Crystal; Symmetry; Method; Cell length a [Å]; Unit cell dimension c [Å]; Density [g/cc]; Nearest-neighbor distance averaged over all atoms [Å]
CrFeGe; No. 189; DFT-PBEsol; 6.213; 3.322; 8.096; 2.381